Si-doped Σ5 (001) twist grain boundary of fcc Cu, dopant on Cu site, 3.13 dopant atoms/nm² / DFT-r2SCAN (remark: the solute changed the boundary's structure) / minimum Si-Cu distance 2.31 Å / q_Bader(Si solute) 0.20 e / grain boundary expansion relative to the clean boundary, measured along the boundary normal 0.01 Å